{"compound": "Al(OH)2At·2H2O", "space_group": "C2/c", "method": "r2SCAN+rVV10", "mean phonon frequency (Al) [cm-1]": 427, "mean phonon frequency (O) [cm-1]": 463, "mean phonon frequency (H) [cm-1]": 1605, "mean phonon frequency (At) [cm-1]": 45}
{"compound": "CrSr2N3", "space_group": "#2", "method": "r2SCAN + spin-orbit coupling", "remark": "The undoped crystal's own electrons and holes change the coefficient by 10 μV/K or more up to 10¹⁸ per cm³ at 600 K and up to 10¹⁹ at 900 K, and the second set's often at heavier doping and lower temperature too. Those values, of which some even have their sign reversed, hang on the gap, and on giving electrons and holes the same relaxation time. r2SCAN usually makes a gap too narrow. HSE06 gives these bands a gap of 1.94 eV", "undoped carriers of each sign (600 K) [per cm³]": 9.2e+16, "undoped carriers of each sign (900 K) [per cm³]": 3.3e+18}